r2SCAN meta-GGA run on MgRh₄Ga₃ (R3̄m) finished: electron phonon coupling lambda = 0.07, three lowest branches share of lambda = 27 %, superconducting temperature = 0.00 K, superconducting temperature anisotropic = 0.00 K, Sommerfeld coefficient with phonon enhancement = 4.5 mJ/(K² mol of formula units), states of both spins at Fermi level = 0.22 per eV per atom
r2SCAN meta-GGA run on CaCu4Al8 (I4/mmm) finished: electron phonon coupling lambda = 0.19, three lowest branches share of lambda = 15 %, superconducting temperature = 0.00 K, superconducting temperature anisotropic = 0.00 K, Sommerfeld coefficient with phonon enhancement = 7.5 mJ/(K² mol of formula units), states of both spins at Fermi level = 0.20 per eV per atom
PBEsol + SOC run on Re₃N (P6̄m2) finished: electron phonon coupling lambda = 0.46, three lowest branches share of lambda = 33 %, superconducting temperature = 1.2 K, superconducting temperature anisotropic = 1.4 K, superconducting temperature by McMillan's formula = 1.4 K, superconducting temperature by Allen and Dynes formula = 1.4 K
DFT (PBEsol) run on Mn₆AlGe (P4/mmm) finished: electron phonon coupling lambda (carriers by spin, minority) = 1.29, transport electron phonon coupling (carriers by spin, minority) = 1.03